[r²SCAN molecular dynamics] rearranged form of fluorinated wurtzite ZnO(10-10), with F, recoil ejection of F from the surface, T = 0 K, cell area A = 1.34 nm², outward recoil ⊥ surface, F bound to 3 substrate Zn atoms, height −1.93 Å relative to the topmost atom (remark: not checked against measurements): estimated final outward KE of ejected F following a recoil of 7.238 eV = 0.32 eV, estimated final outward KE of ejected F following a recoil of 9.054 eV = 2.28 eV
[r²SCAN+rVV10] antipolar orthorhombic (Pbca) ZrO2 with Ca on 6.25% of the cation sites and Nb on 12.5% of the cation sites, stress-free, one quasi-random Zr26Nb4Ca2O64 cell: ECN of Nb = 6.4, average bond length of Nb = 2.044 Å, ECN of Zr = 6.7, average bond length of Zr = 2.146 Å, ECN of Ca = 6.7, average bond length of Ca = 2.301 Å
[DD-RSH-CAM] ordered AlSb0.125As0.875 [#216], Co interstitial defect (Co_i), atomically ordered alloy (remark: this charge state isn't settled): distance between Co and its nearest neighbor Al in the +1 charge state = 2.57 Å
[HSE06 ΔSCF on r²SCAN+rVV10 geometries] bare AlN(10-10), N atom (in C8H24N4Ta; bonded to 2 C and Ta; one of 2 alike) of reacted Ta(NMe2)5 (split into C8H24N4Ta (on Al and N) and C2H6N (on Al)), coverage 0.59 per nm² (remark: not checked against measurements; other products may be lower): core-level N 1s binding-energy shift relative to N bonded to 2 C and Ta in gaseous Ta(NMe2)5, a mean over 5 such atoms = 1.54 eV
[r²SCAN-D4/SMD//B3LYP-D4] HF attack with H3O⁺ on the Ge-Ge bond of Ge(OH)3-GeH3 in aqueous solution (germanium cluster model), microsolvated by 3 additional H2O, c(preassociated etchant) = 1 mol/L, associative path (remark: this method missed its lab check; ωB97M-V's barriers for Ge and SiGe are far above those from measured etch rates): ΔG‡ at 25 °C (maximum rise in G from the reactants or any prior minimum) = 170.8 kJ mol⁻¹, log10(k_Eyring/s⁻¹) per bond at 25 °C with 1 mol/L pre-associated etchant = -17.1
[r²SCAN+rVV10 on rescaled r²SCAN geometries] NbAl3 [I4/mmm], interstitial B, most stable site, B next to 4 Al and 2 Nb, B taken from α-rhombohedral B (remark: not checked against measurements): heat of solution without zero-point correction = 1.68 eV
[r²SCAN+rVV10//rev-vdW-DF2] reaction SiH3Cl* → SiH2Cl* + H* on Si-terminated PtSi(011) (axes b < a < c) precovered with 3.8 CH3 per nm², surface cell area 1.58 nm² (remark: not checked against measurements): surface reaction energy ΔE, each adsorbate in its own cell = -1.57 eV
[ωB97X-D3(BJ)] transition state for the gas-phase protolysis reaction PtClI(CO)2 + HI → PtI2(CO)2 + HCl, singlet reaction channel: imaginary frequency magnitude = 696 cm^-1, sum of Hirshfeld charges on the atoms of the first reactant = 0.18 e
[PBEsol] wurtzite AlN with Mg on 16.7% of the cation sites and Zr on 16.7% of the cation sites, (0001) film at +3% biaxial strain, one quasi-random Al32Mg8Zr8N48 cell, uniform polarization reversal through the layered hexagonal structure (remark: not checked against measurements): ferroelectric switching energy barrier = 62.4 meV per formula unit, energy difference between the reversed and initial states at fixed dopant positions = -6.4 meV per formula unit, half the switched polarization along c = 90.2 μC cm⁻²
[r²SCAN+rVV10] substrate-free Hf0.5Zr0.5O2 film 8 cation layers thick, cut parallel to the (112) plane of the tetragonal P42/nmc crystal, indexing cell: 3.6 × 3.6 × 5.2 Å, cation order: alternating Hf/Zr planes, HCl coverage: 3 per 37 Å² cell on each face (remark: not checked against measurements; it may have no barrier to the lower form; sensitive to the arrangement of H; only metastable): avg. bond length (cation layer no. 7 from the higher-vacuum-level surface) = 2.144 Å, avg. bond length (cation layer no. 8 from the higher-vacuum-level surface) = 2.212 Å
[optB88-vdW on rev-vdW-DF2 geometries] clean cobalt (0001) surface, ordered monolayer of the thiol C12H10S (R-SH → RS* + ½ H2, R = biphenyl-4-yl), 3.17 molecules per square nanometre, with 1 in the computational cell (remark: not checked against measurements; noisy by about 0.05 eV): Φ_bare = 5.23 eV
[r²SCAN] amorphous In-Zn oxide (In:Zn = 1:3), O atom (bonded to 2 In and 2 Zn; 3.15 Å from the defect) (the lower in shift of 2 such) at an O vacancy holding one H (charge -1; as H on metal; the missing O was bonded to 2 In and 1 Zn; nearest metals Zn at 1.9 Å, In at 2.1 Å, In at 2.2 Å, Zn at 2.6 Å and Zn at 2.9 Å) (remark: not checked against measurements; a learned potential made the glass; it may ionize in a larger cell; metals trap two of the electrons, and in HSE06 such forms are almost never as stable as charge +1; without the cell's charged background, about 0.2 eV higher per unit of positive charge; with the core hole its sign may differ): initial-state O 1s core-level binding energy shift relative to the O average in the defect-free film = 0.23 eV, initial-state O 1s core-level binding energy shift relative to the same atom in the defect-free structure = 0.11 eV
[HISS] Si on Hf's site near the interface of HfO2 on Si(001), bottom Si(001)/a-HfO2 interface #2, 2.9 Å into the a-HfO2, site bonded to 6 O (remark: one site in one model; shallow levels aren't counted; includes a wider rearrangement of the stack): stable charge q for EV ≤ EF ≤ EC of Si = 0.00 e
[detailed balance with unit sticking on RPBE//rev-vdW-DF2] CO adsorbed on Si/Ti-terminated Ti5Si3(0001) (remark: the same calculation in rev-vdW-DF2 missed its lab check on binding energies; the program warned about an electronic state): base-10 logarithm of the desorption rate constant in s⁻¹ at 200 °C = -1.9, base-10 logarithm of the desorption rate constant in s⁻¹ at 300 °C = 1.3, base-10 logarithm of the desorption rate constant in s⁻¹ at 400 °C = 3.5
[PBE0-D3(BJ)/SMD//B3LYP-D4] cleavage of the Ti–O bond by HF in water for the Ti(OH)3-OTi(OH)3 cluster model of TiO2, 2 added explicit waters, c(etchant) = 1 mol/L, via initial addition of the new group to the metal (remark: this method missed its lab check; the metal has fewer neighbors than in many solids, so may react far more easily than its film; the metal may hold too few waters; ωB97M-V's barriers on metals are below measured ones; forms with a further bridge, which can be much lower, were left out): ΔG‡ at 25 °C (maximum rise in G from the reactants or any prior minimum) = 57.7 kJ mol⁻¹, per-bond log10 TST rate (rate in s⁻¹) for 1 M etchant at T = 25 °C = 2.7
[HISS] interstitial O near the interface of amorphous Hf0.5Zr0.5O2 on amorphous SiO2, 5.8 Å into the amorphous Hf0.5Zr0.5O2 from interface 2, bonded to 2 O at charge +2, bonded to 1 Hf + 2 Zr at charge -2 (remark: one site in one model; shallow levels aren't counted; the defect moves or rebonds away from this site; its depth differs with its charge): q(EF = E_VBM), a-Hf0.5Zr0.5O2 = 2 e, stable charge state at the CBM of amorphous Hf0.5Zr0.5O2 = -2 e
[r²SCAN] molybdenum nitride (MoN) [#62], P diffusing interstitially, at rest P takes a site of N and pushes that atom out, at the highest saddle for diffusion in three dimensions, P next to 1 N, host Mo displaced off the lattice sites: smallest ħω of the three localized P modes in a rigid host lattice = 41 meV, P vibrational energy ħω (middle of three modes, frozen host lattice) = 55 meV, highest vibrational mode energy ħω of P (host atoms fixed) = 73 meV
[PBEsol on rescaled r²SCAN geometries] niobium nitride (NbN) [#187], carbon trapped by the niobium vacancy, C coordinated to 1 N, host N in off-lattice positions (remark: not checked against measurements): Eb of interstitial C to the vacancy (no ZPE, Eb > 0 for attraction) = 2.13 eV, vacancy trap binding energy for the carbon interstitial (attraction positive, r2SCAN ZPVE included) = 2.14 eV
[HSE06-D3//r²SCAN+rVV10] HBr adsorbed on GaN(0001) with 3/4 of the surface Ga atoms capped by H, coverage 0.95 per nm², reacted: split into Br (on Ga) and H2 (with H from the surface, unbound), 1 Br-H bond opened (remark: not checked against measurements; the slab has an unscreened polarization field; other products may be lower): reactive adsorption energy from the gas (negative if exothermic) = -1.63 eV
[HSE06 ΔSCF] SiO2 on Si(001) (model 3), Si atom (bonded to 3 O at 1.61 to 1.65 Å and 1 Si at 2.53 Å; 1.3 Å from the defect's centre; 5.6 Å into the amorphous SiO2 from the other interface) at an O vacancy (charge 0; 5.6 Å into the amorphous SiO2 from the interface) in a stack (remark: atoms' shifts narrowly missed their lab check; one small model of the interface; the frozen core made Si's shifts 12% too large in test molecules; includes this model's interface dipole): Si 2p binding energy minus its mean over interior atoms of the silicon without the defect = 3.71 eV
[RPBE//r²SCAN+rVV10] (0001)-oriented β-Si3N4 covered by NH2 and NH species at respective areal densities of 6.0 and 6.0 per nm², etch step (*N)SiF3 + H(g) → *N• + SiHF3(g) (H• breaking the last Si-N back bond, from the Si side; once the site has reacted with 2 HF), 1.50 nm² surface cell (remark: not checked against measurements): energy change on adsorption of the intact reactant (negative if bound) = 0.06 eV, ΔE_rxn with reactants and products at infinite separation = -0.24 eV, reaction energy before product desorption (relative to isolated reactants) = -0.09 eV, energy required to desorb the volatile reaction product = -0.15 eV
[r²SCAN on HSE06 geometries] BN [F-43m], C on N's site next to Mg on B's site, charge +1, spin 1/2, about C1 symmetry, nucleus: N with 4 B at 1.55 to 1.57 Å, 2.39 Å from the atom with the most spin (remark: probably depends on the cell's size): CQ(¹⁴N) = 0.33 MHz, atomic spin population (Voronoi partitioning) = 0.051 electrons
[rev-vdW-DF2] O penetration TS at CoSi2(110) (Co/Si-terminated), 1.2 O/nm², most stable subsurface site at depth ≤ 2.15 Å ↔ most stable site at depth 2.15–4.3 Å: max. host atom displacement = 0.65 Å, strain energy in the host matrix = 1.92 eV
[HSE06 on r²SCAN geometries] amorphous InGaZnO4 (cooled at 3 K/ps), O atom (bonded to 1 In, 1 Ga and 1 Zn; 3.05 Å from the defect) at an O vacancy (charge 0; the missing O was bonded to 2 In and 2 Zn; nearest metals In at 1.9 Å, In at 1.9 Å, Zn at 2.2 Å, Zn at 2.3 Å and Ga at 3.4 Å) (remark: such values missed their lab check; a learned potential made the glass): ¹⁷O NMR quadrupolar coupling parameter C_Q = 4.88 MHz